## amorphous Ga-Zn oxide (Ga:Zn = 1:1), Zn atom (bonded to 4 O at 1.90 to 2.04 Å), defect-free, quenched sample 4
LAK on r2SCAN geometries results
remark: such values missed their lab check; a learned potential made the glass
quadrupole coupling C_Q of ⁶⁷Zn: 23.8 MHz

## amorphous indium gallium zinc oxide with an atomic ratio of In:Ga:Zn = 2:1:3, Zn atom (bonded to 5 O; 2.62 Å from the defect) at interstitial H (charge +1; as a hydroxyl; nearest metals Ga at 2.4 Å, Zn at 2.6 Å, Zn at 2.7 Å, In at 2.7 Å and Ga at 3.0 Å)
r²SCAN results
remark: such values missed their lab check; a learned potential made the glass; the sign means little, as η is near 1
quadrupole coupling C_Q of ⁶⁷Zn: 21.8 MHz
field-gradient asymmetry η: 0.96

## amorphous In-Ga-Zn oxide (In:Ga:Zn = 5:1:6), Zn atom (bonded to 4 O; 3.08 Å from the defect) at interstitial H (charge +1; as a hydroxyl; nearest metals In at 2.6 Å, Zn at 2.7 Å, In at 2.8 Å, In at 2.8 Å and Ga at 2.9 Å)
r²SCAN results
remark: such values missed their lab check; a learned potential made the glass
quadrupole coupling C_Q of ⁶⁷Zn: 9.1 MHz
field-gradient asymmetry η: 0.43

## amorphous In-Zn oxide (In:Zn = 1:3), Zn atom (bonded to 4 O at 1.94 to 2.10 Å) (the lower in coupling of 2 such), defect-free, quenched sample 5
r2SCAN with semicore states results
remark: such values missed their lab check; a learned potential made the glass; the sign means little, as η is near 1
quadrupole coupling C_Q of ⁶⁷Zn: -22.3 MHz

## amorphous indium gallium zinc oxide with an atomic ratio of In:Ga:Zn = 1:3:6, Zn atom (bonded to 4 O at 1.92 to 1.99 Å), undefected host, quenched structure no. 5
LAK on r2SCAN geometries results
remark: such values missed their lab check; a learned potential made the glass
quadrupole coupling C_Q of ⁶⁷Zn: -18.6 MHz

## amorphous In-Zn oxide (In:Zn = 1:5), Zn atom (bonded to 4 O; 3.87 Å from the defect) at an O vacancy (charge +2; the missing O was bonded to 1 In and 3 Zn; nearest metals Zn at 2.2 Å, In at 2.3 Å, Zn at 2.3 Å, Zn at 2.5 Å and Zn at 3.3 Å)
LAK on r2SCAN geometries results
remark: such values missed their lab check; a learned potential made the glass
quadrupole coupling C_Q of ⁶⁷Zn: 24.4 MHz

## amorphous In-Zn oxide (In:Zn = 1:1), Zn atom (bonded to 4 O at 1.88 to 2.04 Å), defect-free, quenched sample 7
LAK on r2SCAN geometries results
remark: such values missed their lab check; a learned potential made the glass
quadrupole coupling C_Q of ⁶⁷Zn: -20.0 MHz

## amorphous Ga-Zn oxide (Ga:Zn = 1:2), Zn atom (bonded to 4 O; 3.44 Å from the defect) at an O vacancy holding two H (charge 0; as two H on metals; the missing O was bonded to 4 Zn; nearest metals Zn at 1.6 Å, Zn at 1.8 Å, Zn at 2.3 Å, Zn at 2.6 Å and Zn at 3.4 Å)
LAK on r2SCAN geometries results
remark: such values missed their lab check; a learned potential made the glass
quadrupole coupling C_Q of ⁶⁷Zn: 27.9 MHz

## amorphous Ga-Zn oxide (Ga:Zn = 1:5), Zn atom (with a share of the trapped electrons; neighbours O at 1.98, 2.07 and 2.09 Å; nearest metal Zn at 2.54 Å; 1.74 Å from the defect) at an O vacancy (charge 0; the missing O was bonded to 4 Zn; nearest metals Zn at 1.3 Å, Zn at 1.7 Å, Zn at 1.8 Å, Zn at 2.9 Å and Zn at 3.5 Å)
LAK on r2SCAN geometries results
remark: such values missed their lab check; a learned potential made the glass
quadrupole coupling C_Q of ⁶⁷Zn: 15.6 MHz
field-gradient asymmetry η: 0.72

## amorphous In-Zn oxide (In:Zn = 5:1), Zn atom (bonded to 5 O; 3.68 Å from the defect) at an O vacancy holding one H (charge +1; as H on metal; the missing O was bonded to 3 In; nearest metals In at 2.0 Å, In at 2.0 Å, In at 2.2 Å, Zn at 3.3 Å and In at 3.6 Å)
LAK on r2SCAN geometries results
remark: such values missed their lab check; a learned potential made the glass
quadrupole coupling C_Q of ⁶⁷Zn: -21.9 MHz

## amorphous In-Ga-Zn oxide (In:Ga:Zn = 1:1:2), Zn atom (bonded to 4 O; 2.59 Å from the defect) at interstitial H (charge -1; as H on metal; nearest metals Zn at 1.7 Å, Ga at 1.7 Å, Zn at 2.6 Å, Ga at 3.2 Å and In at 3.3 Å)
HSE06 on r2SCAN geometries results
remark: such values missed their lab check; a learned potential made the glass; usually not the lowest form at this charge; includes a lasting rearrangement of the glass
quadrupole coupling C_Q of ⁶⁷Zn: 23.7 MHz

## amorphous gallium zinc oxide with an atomic Ga:Zn ratio of 2:1, Zn atom (bonded to 4 O at 1.93 to 2.31 Å), undefected host, quenched structure no. 3
r2SCAN with semicore states results
remark: such values missed their lab check; a learned potential made the glass
quadrupole coupling C_Q of ⁶⁷Zn: 35.1 MHz